PBEsol ΔSCF on r²SCAN+rVV10 geometries gives a surface Al atom (bonded to 3 O, and to O of the adsorbate; 0.2 Å above the adsorbate-free surface's top heavy atom) beside intact adsorbed N2O on pristine (0001) facet of α-phase Al$_{2}$O$_{3}$ (coverage 0.73 per nm²) (remark: its calibration, in a metal, may not carry over) a core-level Al 2p3/2 binding energy (from the vacuum level of the adsorbate-free surface, calibrated to one measured line) of 78.84 eV. HISS predicts that manganese at the hafnium position in monoclinic hafnium dioxide (net spin 3 μB at charge 0 and 4 μB at charge -1) (remark: such values missed their lab check) has a relaxation energy (charge 0, from the geometry of charge -1) of 1.31 eV, a Huang Rhys factor (charge 0, from the geometry of charge -1) of 30, an effective phonon energy (charge 0, along the 0/-1 configuration coordinate) of 39 meV, a relaxation energy (charge -1, from the geometry of charge 0) of 1.49 eV, a Huang Rhys factor (charge -1, from the geometry of charge 0) of 36 and an effective phonon energy (charge -1, along the 0/-1 configuration coordinate) of 38 meV. ωB97M-V//r²SCAN+rVV10 gives the reaction ZrBr* + F* + SiBr4(g) → ZrBr2* + SiFBr3(g) at a top Zr atom (originally bonded to already come out onto the surface, 6.4 Å from its site, and has 6 F) on fluorinated m-ZrO$_{2}$($\bar{1}$11) with 18.0 F/nm² (in a rebuilt form of the surface, 1.33 nm² cell) (remark: not checked against measurements; a state may be metastable; the surface has many rebuilt forms, and lower ones may exist; the surface is metastable, as it has a lower form) a reaction energy of the ligand's uptake of -0.28 eV. r²SCAN on HSE06 geometries predicts that Cr on Ga's site in beta-Ga2O3 (C2/m) (charge +2, spin 1/2, on the Ga site with 4 O at a mean 1.84 Å, about Cs symmetry, nucleus: Cr with 4 O at 1.67 to 1.71 Å, part of the defect and with the most spin) has a net spin on the atom (in its Voronoi cell) of 0.982 electrons. r²SCAN predicts that Cu at the coincidence interface of Ru(0001) with N-terminated wurtzite AlN(000-1) (one solute atom per 0.76 nm², matched at 4:3 surface cells, rotated by 30°, AlN strained by 0.5% and 0.5%) (remark: this method missed its lab check; an idealized interface, with no sites tried inside the AlN; includes a transfer of charge that parted faces wouldn't have) has a Rice-Wang change in the work of separation per solute atom (negative if embrittling) (solute on the AlN fracture surface) of -0.42 eV and a change in the work of separation per area (solute on the AlN fracture surface) of -0.09 J/m². r²SCAN predicts that an O atom (bonded to 1 In and 2 Ga at 1.84 to 2.50 Å) in amorphous InGaZnO4 of low density (5.53 g/cm³) (defect-free, quenched sample 6) (remark: such values missed their lab check; a learned potential made the glass; the sign means little, as η is near 1) has a quadrupole coupling C_Q of ¹⁷O of -4.93 MHz and a field-gradient asymmetry η of 0.97. HSE06 on r²SCAN+rVV10 geometries predicts that antipolar Pbca-Hf$_{0.5}$Zr$_{0.5}$O$_{2}$ with 6.25% of the host cations replaced by manganese and 3.12% of the oxygen sites left vacant to compensate (stress-free, one quasi-random Hf15Zr15Mn2O62 cell) (remark: not checked against measurements) has an energy relative to the polar Pca21 phase of -9.6 meV per formula unit. LAK on r²SCAN geometries gives an O atom (bonded to 1 Ga and 3 Zn; 3.73 Å from the defect) at an O vacancy (charge +2; the missing O was bonded to 1 Ga and 3 Zn; nearest metals Zn at 2.1 Å, Ga at 2.3 Å, Zn at 2.5 Å, Zn at 2.6 Å and Zn at 3.1 Å) in amorphous oxide with a metal composition of In:Ga:Zn = 1:3:6 (remark: such values missed their lab check; a learned potential made the glass; includes a lasting rearrangement of the glass) a quadrupole coupling C_Q of ¹⁷O of 4.64 MHz.